Computed values

We ran rev-vdW-DF2 on the band of the rock of CH3 bonded to Si (the highest in wavenumber of 3 such; 3 modes per cell) at the reacting site before the step O-SiMe3* + ZrCp(NMe2)3 → O-Zr(C5H5)(NMe2)2* + SiMe3(NMe2) (earlier: SiMe3(NMe2) binds at O-H and loses NMe2 as HNMe2) on hydroxylated α-cristobalite SiO2(101) (single silanols, 4.9 OH/nm²) (simulation cell of 1.6 nm²) (remark: such values missed their lab check in r2SCAN+rVV10) and found that its harmonic wavenumber (intensity-weighted mean) is 841 cm-1.

We ran r²SCAN+rVV10 on the band of the bend of NH bonded to two Si (mixed with the antisymmetric Si-N stretch of NH bonded to two Si; the 2nd highest in wavenumber of 3 such; one mode per cell) at the reacting site after the step N-HfCl3* + NH3 → N-HfCl2(NH2)* + HCl (earlier: HfCl4 binds at N-H and loses Cl as HCl) on β-Si3N4(0001) with 6.0 NH2/nm² and 6.0 NH/nm² (simulation cell of 1.5 nm²) (remark: such values missed their lab check in r2SCAN+rVV10; the product may have lower forms) and found that its harmonic wavenumber is 1152 cm-1 and its harmonic wavenumber with D in place of H is 992 cm-1.